Simulation summary

K3SbTe4 (space group I-43m) by SCAN -> computed band gap 0.55 eV